1. CF4 adsorbed on bare W(110), coverage 0.88 per nm², intact: r2SCAN+rVV10 min. nonbonded d(F···W), F in adsorbate, W in surface 3.40 Å, largest C-F bond length change upon adsorption -0.003 Å